Calculated properties

PBEsol gives a (110)-oriented TiAu3Zn2 surface (space group P4/mmm) (10.8 Å thick film) a calculated band gap of 0.00 eV.